Within r2SCAN on r2SCAN+rVV10 geometries, a substrate-free Hf0.5Zr0.5O2 film 6 cation layers thick, cut parallel to the (-111) plane of the monoclinic P21/c crystal (Hf and Zr in alternate planes, bare, doped with 2 La for Hf and 1 O vacancy per 44 Å² cell, dopants in the outermost cation layer) (remark: not checked against measurements) is found to have a solution energy (taking up hexagonal La2O3 and giving off monoclinic HfO2) of -0.487 eV per La and a change on doping in the vacuum-level step (face near the dopants minus far face) of -1.59 eV.
a free-standing (-111) film of 6 cation layers cut from monoclinic (P21/c) ZrO2 (bare, doped with 1 La for Zr and 1 interstitial H per 44 Å² cell, dopants in the middle layers) was studied in one-shot HSE06 on r2SCAN+rVV10 orbitals and geometries (remark: not checked against measurements), where its solution energy (taking up hexagonal La2O3 and H2O and giving off monoclinic ZrO2) equals 0.927 eV per La.
a substrate-free HfO2 film 6 cation layers thick, cut parallel to the (-111) plane of the monoclinic P21/c crystal (bare, doped with 1 La for Hf and 1 F for O per 44 Å² cell, dopants in the middle layers) was studied in r2SCAN+rVV10 (remark: not checked against measurements), where its solution energy (taking up hexagonal La2O3 and HF and giving off monoclinic HfO2 and H2O) equals 0.288 eV per La and its magnitude of the change on doping in the vacuum-level step equals 0.43 eV.